Q: What does DFT-r2SCAN give for orthorhombic RhSr2BaO5 (Immm)?
A: The density of states within about 0.4 eV of the Fermi level is 0.315 states/eV per atom, the spin polarisation near the Fermi level is -43.17 % and the largest spin moment on one atom is 0.569 μB.

Q: What does MS1 give for a neutral indium vacancy (site 1 of 4) in monoclinic GaIn2P2As (Cm) (36-atom supercell, elemental reference states) (remark: doubtful: it includes the strain energy of another functional's geometry)?
A: The formation energy is 4.2 eV.

Q: What does optPBE-vdW give for O substituting for Cl in PbFCl-type CaHCl (P4/nmm) (1 in 16) (remark: doubtful: it includes the strain energy of another functional's geometry)?
A: The substitution energy is 1.9 eV.

Q: What does r²SCAN+rVV10 give for Pd substituting for Ni in Rh2PtNi (P4/mmm) (1 in 8)?
A: The density of states within about 0.4 eV of the Fermi level is 1.150 states/eV per atom, the spin polarisation near the Fermi level is -31.17 %, the net spin moment of the cell is 17.71 μB and the largest spin moment on one atom is 1.056 μB.